Formula  Case  Functional  Effective coordination of Al atoms  Mean Al bond length [Å]  Effective coordination of Sc atoms  Mean Sc bond length [Å]  Effective coordination of Hf atoms  Mean Hf bond length [Å]
Hf-substituted Al0.75Sc0.25N in the rocksalt structure (cation-site occupancy: 6.25% Hf, 2.08% compensating vacancies)  relaxed lattice parameters and positions (zero stress), one Al32Sc12Hf3N48 SQS, no configurational averaging  r²SCAN+rVV10  5.8  2.062  5.9  2.164  5.9  2.145